Simulation summary

compound  space group  system  method  remark  result
BiCa<sub>2</sub>S  R-3m  -  r2SCAN meta-GGA  -  heat of formation -1.6 eV/atom
Ni<sub>3</sub>Pt<sub>5</sub>Si<sub>8</sub>  Pm  Co atom occupying a Ni lattice site (CoNi) (site 1 of 3), 1/6 substitution  r2SCAN meta-GGA  doubtful  energy of substitution 0.0 eV
Cr<sub>3</sub>NPt  R-3m  O atom occupying a N lattice site (ON), 1/7 substitution  r2SCAN meta-GGA  -  unit-cell parameter a 5.546 Å; cell length c 6.796 Å; mean dopant-site bond length (CN = 6) 1.997 Å
B5N3P2  Imm2  C substituting for N (site 2 of 2), 1 in 21  vdW-DF-cx  -  calculated HOMO-LUMO energy gap ΔE<sub>HL</sub> 0.000 eV
AgAu<sub>3</sub>Sn  C2/c  (001) surface, thickness t = 9.7 Å  HSE06 hybrid DFT  doubtful: the cells may differ in a second way, such as a distortion that only some of them made, so their differences needn't come from the stated change  density of states N(E) averaged over approximately E<sub>F</sub> ± 0.2 eV 0.250 states/eV per atom
In3Ga2P5  I-4m2  (100) surface, 8.0 Å film  HSE06 hybrid DFT  -  ⟨d<sub>NN</sub>⟩ 2.434 Å; film thickness t from the outermost nuclear positions 6.731 Å; shortest interatomic distance d<sub>min</sub> 2.328 Å
BaS3  Aea2  (100) surface, 10.3 Å film  HISS+SOC  -  IP 5.2 eV
MoTa<sub>3</sub>W<sub>12</sub>  C2/m  -  r2SCAN meta-GGA  -  unit-cell parameter a 7.806 Å; b lattice parameter 4.508 Å; cell length c 14.95 Å
Te2As2S  C2/m  -  rVV10  -  K<sub>0</sub> 38 GPa
CuPd<sub>5</sub>Sn<sub>2</sub>  Pbam  neutral vacant Pd site (VPd) (site 2 of 3), supercell of 32 atoms  r2SCAN meta-GGA  -  average outward breathing displacement of the defect's nearest neighbours -0.041 Å; maximum atomic displacement in the host lattice 0.111 Å
Zr2TiGeO8  Cmm2  neutral Zr vacancy (site 2 of 2), 24-atom cell, from the pure elements  vdW-DF  doubtful: it includes the strain energy of another functional's geometry  formation energy E<sub>f</sub> 15.2 eV
Ag<sub>2</sub>CaGeSi  I4mm  (100) surface, thickness t = 6.4 Å  r2SCAN meta-GGA  -  workfunction 4.0 eV
Ni2AuCu  P4mm  (110) surface, 7.7 Å film  optB86b-vdW  -  magnetic moment 0.3 μB per atom
Hg3Zn2Te5  R3m  -  SevenNet-0+D3(BJ) (machine-learned potential)  -  K<sub>0</sub> 44 GPa
Ba<sub>2</sub>HgPSb  P2<sub>1</sub>/m  (100) surface, thickness t = 7.6 Å  HSE06 hybrid DFT  -  calculated band gap E<sub>g</sub> 0.9 eV
Mg3Zn5O8  Fmm2  -  r²SCAN+D3(BJ)  -  unit-cell parameter a 6.896 Å; b lattice parameter 8.621 Å; cell length c 11.90 Å
AgPd<sub>8</sub>Te<sub>2</sub>  C2/m  (110) surface, thickness t = 7.8 Å  DFT-LDA  -  workfunction 4.9 eV
NiRh<sub>3</sub>Ta<sub>2</sub>  C2  -  MACE-MPA-0 (machine-learned potential)  -  highest Γ-point phonon frequency of the simulation cell 187.8 1/cm
CaGe<sub>2</sub>Rh<sub>2</sub>  I4/mmm  Na atom occupying a Ca lattice site (NaCa), 1/5 substitution  r²SCAN+SOC  -  density of states N(E) averaged over approximately E<sub>F</sub> ± 0.4 eV 0.321 states/eV per atom
Ga<sub>7</sub>Ni<sub>3</sub>  Im-3m  neutral vacant Ga site (VGa) (7-fold site), 40-atom simulation cell, Ga-rich chemical potentials  HSE06 hybrid DFT  doubtful: it includes the strain energy of another functional's geometry  formation energy E<sub>f</sub> 2.0 eV
AlGa<sub>2</sub>Ru<sub>3</sub>  -  (010)-cut slab, film thickness ~13 Å, {110}-oriented with respect to the parent cubic axes, In in place of the outermost Ga  BLYP  -  workfunction 4.0 eV
C<sub>5</sub>V<sub>2</sub>Zr<sub>3</sub>  R-3m  neutral vacant Zr site (Va<sub>Zr</sub>) (site 1 of 2), pure-element reservoirs, 40-atom supercell  HSE06 hybrid DFT  doubtful: it includes the strain energy of another functional's geometry  formation energy E<sub>f</sub> 8.8 eV
Ge<sub>8</sub>RuSi<sub>7</sub>  P-4m2  well-separated dopants  B1WC  doubtful: it includes the strain energy of another functional's geometry  pair interaction energy E<sub>int</sub> (negative values indicate attraction) 0.116 eV
I<sub>3</sub>Rb  Pnma  -  GW (G0W0 from r²SCAN)  -  calculated max. energy gap near E<sub>F</sub> 3.755 eV; calculated HOMO-LUMO energy gap ΔE<sub>HL</sub> 3.755 eV